Simulation summary

Formula  Symmetry  System  Functional  Remark  Result
La2Au2SbP  P3m1  -  TM  doubtful: it includes the strain energy of another functional's geometry  formation energy from the elements -0.91 eV/atom
Mg₄Si₃GeN₈  No. 1  uniaxial strain ε = +2.4% along [010]  DFT (PBEsol)  -  static dielectric constant ε0 9.0
CsAgH₃  No. 139  -  PET-OMat-S (machine-learned potential)  -  compression modulus 10 GPa
Ba₂NiSi₃  No. 25  -  WC  -  formation energy from the elements -0.52 eV/atom
Ag₂SbGaO₄  No. 164  -  HSE06 hybrid DFT  -  frequency of the lowest Γ-point optical mode (negative values denote imaginary frequencies) -95.47 cm-1
SbVO4  I41/amd  -  DFT-LDA  -  V/N 13.4 Å³/atom
Al3BP4  Amm2  -  r2SCAN meta-GGA  without LO-TO splitting  maximum zone-center phonon frequency (no LO-TO splitting) 592 cm-1
LiS8  C2  -  r2SCAN meta-GGA  -  DOS within ~0.2 eV of EF 0.284 states/eV per atom